Calculated properties

Task: estimate the r2SCAN+U result for Ru2NiSr6O12 (C2/m, no. 12).
Answer: m*h,b 2.7 m_e and hole effective mass at 26 degrees from the direction perpendicular to the ab plane 27 m_e

Task: estimate the r2SCAN+rVV10 result for C16H12NiO12 (P-1).
Answer: mh at 4° to the (100) plane normal 40 m_e

Q: What does DFT-r2SCAN give for cobalt carbodiimide (CoCN2) (P6_3/mmc, no. 194)?
A: The valence-band hole effective mass within the ab plane is 4.0 m_e and the hole eff. mass (c direction) is 1.0 m_e.

Q: What does r2SCAN+rVV10 give for PuSc2Na3Te6 (C2/m, no. 12)?
A: The m*h,b is 0.28 m_e, the mh* (2° from a) is 0.68 m_e and the hole effective mass at 2 degrees from the direction perpendicular to the ab plane is 4.3 m_e.

Task: estimate the r2SCAN+rVV10 result for InCd2NaTe4 (I-42m, no. 121).
Answer: valence-band hole effective mass within the ab plane 0.76 m_e and hole eff. mass (c direction) 0.54 m_e

Q: What does DFT-r2SCAN give for CuBaLiF6 (P312, no. 149)?
A: The valence-band hole effective mass within the ab plane is 12 m_e and the hole eff. mass (c direction) is 12 m_e.

Q: What does r2SCAN+rVV10 give for RhICl2 (C2/m, no. 12)?
A: The effective hole mass 10° away from the [10−1] direction is 0.99 m_e, the m*h,b is 1.7 m_e and the effective hole mass 9° away from the [101] direction is 2.7 m_e.

Q: What does DFT-r2SCAN give for ReYNa2N4 (I2_12_12_1, no. 24)?
A: The hole eff. mass (c direction) is 1.6 m_e, the a-axis hole effective mass is 5.7 m_e and the m*h,b is 8.0 m_e.

Task: estimate the DFT-r2SCAN result for strontium hexagallate (SrGa12O19) (P6_3mc, no. 186).
Answer: valence-band hole effective mass within the ab plane 1.9 m_e

Q: What does DFT-r2SCAN give for Ca2TlCs2F7 (I4/mmm, no. 139)?
A: The valence-band hole effective mass within the ab plane is 1.7 m_e.

Q: What does r2SCAN+rVV10 give for MgTlSbCl6 (P312, no. 149)?
A: The valence-band hole effective mass within the ab plane is 2.3 m_e and the hole eff. mass (c direction) is 1.7 m_e.

Task: estimate the r2SCAN+rVV10 result for Pb3K2Cl8 (C2/m, no. 12).
Answer: valence-band hole effective mass at an angle of 12° to c 3.2 m_e, mh at 12° to the (100) plane normal 5.5 m_e and m*h,b 6.2 m_e

Q: What does r2SCAN+rVV10 give for ZnCdKBr5 (C2/c, no. 15)?
A: The hole eff. mass (c direction) is 1.6 m_e, the m*h,b is 5.7 m_e and the hole effective mass perpendicular to the bc plane is 8.8 m_e.

Task: estimate the r2SCAN+rVV10 result for tin(II) methylphosphonate (CH3O3PSn) (P2_1/c, no. 14).
Answer: hole effective mass at 5 degrees from the direction perpendicular to the ab plane 1.6 m_e, mh* (5° from a) 9.3 m_e and m*h,b 14 m_e

Q: What does r2SCAN+rVV10 give for Na5TaS4Cl2 (Amm2)?
A: The m*h,b is 0.56 m_e, the hole eff. mass (c direction) is 3.5 m_e and the a-axis hole effective mass is 35 m_e.

Q: What does DFT-r2SCAN give for Ta3AgO8 (Ibam, no. 72)?
A: The m*h,b is 2.3 m_e, the a-axis hole effective mass is 5.6 m_e and the hole eff. mass (c direction) is 6.0 m_e.